First-principles data

Ga<sub>4</sub>RuNiY<sub>2</sub> in Amm2, no. 38 by r2SCAN => EFG V<sub>zz</sub> (Ni) 2.85 ×10²¹ V/m², asymmetry parameter of the electric field gradient at Ni 0.79, modulus of the nickel nuclear quadrupole coupling e²Qq/h 11.2 MHz, highest NQR transition frequency for Ni 6.13 MHz, EFG V<sub>zz</sub> (Ru) 2.76 ×10²¹ V/m², asymmetry parameter of the electric field gradient at Ru 0.70
VO(SO<sub>4</sub>)·H<sub>2</sub>O in P2<sub>1</sub>2<sub>1</sub>2<sub>1</sub>, no. 19 by r2SCAN+U => atomic volume 10.5 A^3/atom
Sn<sub>2</sub>ZrCu<sub>2</sub>S<sub>5</sub> in C2/m, no. 12 by r2SCAN => closest Cu–S contact distance 2.24 angstrom, closest Zr–S contact distance 2.60 angstrom, closest Sn–S contact distance 2.82 angstrom
TiGaCs<sub>2</sub>I<sub>6</sub> in Immm, no. 71 by r2SCAN+U+rVV10 => m*<sub>DOS</sub> (electrons) 4.0 m₀, effective DOS N<sub>c</sub> (T = 300 K) 2e+20 cm^-3, spacing of the two lowest conduction bands in the spin channel of the CBM 0.12 eV, effective hole mass 0.65 m₀, m*<sub>DOS</sub>,h 1.1 m₀, effective valence band density of states (300 K) 2.9e+19 cm^-3
orthorhombic USe2Cl in Cmcm, orthorhombic by r2SCAN+rVV10 => DOS(E<sub>F</sub>) 0.35 per eV per atom
InPtPd<sub>3</sub> in P-1, no. 2 by r2SCAN => computed band gap in the presence of spin-orbit coupling 0.00 eV
plutonium tetraboride (PuB<sub>4</sub>) in P4/mbm, no. 127 by r2SCAN => solar-weighted absorptance of an optically thick sample 50 %, luminous transmittance of a 10 nm thick film 29 %, hyperbolic window width 0.00 eV, mean interband ε″ (800–2500 nm) 26
AgNa<sub>2</sub>KCl<sub>4</sub> in Cmcm, no. 63 by r2SCAN+rVV10 => modulus of the sodium nuclear quadrupole coupling e²Qq/h 1.39 MHz, highest NQR transition frequency for Na 0.698 MHz, EFG V<sub>zz</sub> (Ag) -2.24 ×10²¹ V/m², asymmetry parameter of the electric field gradient at Ag 0.21
PdCrF6 in R-3 by r2SCAN+U shifted to the HSE06 gap => refractive index in the long-wavelength limit 1.95, high-frequency dielectric constant 3.82, index of refraction at 589 nm 2.18, birefringence Δn at long wavelengths 0.157, Δn(589 nm) 0.366, direct absorption edge (α = 1 μm⁻¹) 2.42 eV
YbSiN2 in P21/c by r2SCAN => effective mass of electrons 0.46 m₀
BaCr5Se8 in C2/m by r2SCAN => stiffness coefficient c<sub>46</sub> 6.7 GPa
AgZr<sub>6</sub>Te<sub>2</sub> in P-62m, no. 189 by r2SCAN => formation energy per atom -0.49 eV/atom
BaLi<sub>2</sub>CsBr<sub>5</sub> in P4/mmm, no. 123 by r2SCAN+rVV10 => mean atoms-in-molecules (AIM) charge on Cs 0.86 e, mean atoms-in-molecules (AIM) charge on Li 0.91 e, mean atoms-in-molecules (AIM) charge on Ba 1.56 e, mean atoms-in-molecules (AIM) charge on Br -0.85 e
MgFeVMo3O14 in P21 by r2SCAN+U => ΔE<sub>hull</sub> 16 meV/atom, ρ<sub>calc</sub> 3.62 g cm⁻³
Li6CoF8 in Fm-3m by HSE06 => computed E<sub>g</sub> (direct) 5.04 eV
PdFe<sub>2</sub>Br<sub>6</sub>Cl<sub>2</sub> in P-3, no. 147 by r2SCAN+U+rVV10 => Fe 3d orbital occupancy per atom 5.9, Fe 3d-band center vs. VBM (occupied states) -5.80 eV, Pd 4d orbital occupancy per atom 8.7, Pd 4d-band center vs. VBM (occupied states) -2.48 eV, Br 4p orbital occupancy per atom 5.4, Br 4p-band center vs. VBM (occupied states) -2.31 eV
ordered Hf<sub>0.5</sub>Ti<sub>0.5</sub>In in P4/mmm, no. 123 by r2SCAN => formation energy per atom -0.25 eV/atom
In<sub>12</sub>CuLa<sub>4</sub> in Im-3m, no. 229 by r2SCAN => imaginary part of the dielectric constant due to interband transitions at 3 eV 8.6, imaginary part of the dielectric constant due to interband transitions at 5 eV 8.0
Pt<sub>4</sub>MgCa<sub>2</sub>Si<sub>3</sub> in P-4m2, no. 115 by r2SCAN => perceptual lightness L* 80, redness (a*) 0.00, CIELAB yellow-blue coordinate b* 8, C* 8
PuFeKS<sub>3</sub> in P2<sub>1</sub>/m, no. 11 by r2SCAN+rVV10 => EFG V<sub>zz</sub> (K) -0.87 ×10²¹ V/m², asymmetry parameter of the electric field gradient at K 0.20, modulus of the potassium nuclear quadrupole coupling e²Qq/h 1.27 MHz, highest NQR transition frequency for K 0.639 MHz, EFG V<sub>zz</sub> (Fe) -6.40 ×10²¹ V/m², asymmetry parameter of the electric field gradient at Fe 0.56
FeTi<sub>2</sub>B<sub>2</sub> in Cmmm, no. 65 by r2SCAN => formation energy per atom -0.73 eV/atom
ZnMoO4 in P21/c by r2SCAN => bulk modulus K 54 GPa
TiCaTlCl<sub>6</sub> in C2/c, no. 15 by HSE06 => computed energy gap 2.62 eV
V<sub>2</sub>CrGaO<sub>6</sub> in R3, no. 146 by HSE06 => largest magnitude of the magnetisation integrated over one Cr-centred atomic sphere 2.40 μB, largest magnitude of the magnetisation integrated over one V-centred atomic sphere 1.54 μB
Al<sub>9</sub>RhBa in P6<sub>3</sub>/mmc, no. 194 by r2SCAN => (ρλ)_max (worst transport axis) 21.9 ×10⁻¹⁶ Ω m²
trigonal NiSiF6 in P-31c by r2SCAN+U => mean Ni spin moment together with the spin it induces in its surroundings 2 μB
ZnFeZr<sub>2</sub> in P4/mmm, no. 123 by r2SCAN => (ρλ)_max (worst transport axis) 15.6 ×10⁻¹⁶ Ω m², charge-current spin polarization P<sub>j</sub> 27 %
SrSO4 in Pnma by HSE06 => computed E<sub>g</sub> (direct) 7.91 eV, computed band gap in the presence of spin-orbit coupling 7.75 eV
Zn<sub>2</sub>PdNb in P4/mmm, no. 123 by r2SCAN => formation energy per atom -0.31 eV/atom
GaIrRhTi in F-43m, no. 216 by r2SCAN => perceptual lightness L* 75, redness (a*) 0.00, CIELAB yellow-blue coordinate b* 5, C* 5
Ga<sub>2</sub>Cu<sub>6</sub>Ca in P4/mmm, no. 123 by r2SCAN => perceptual lightness L* 87, redness (a*) -1, CIELAB yellow-blue coordinate b* 7, C* 7
Pd<sub>2</sub>Rh<sub>3</sub>V<sub>3</sub> in Immm, no. 71 by r2SCAN => average Bader volume per V atom 9.9 Å^3, average Bader volume per Rh atom 16.6 Å^3, average Bader volume per Pd atom 15.6 Å^3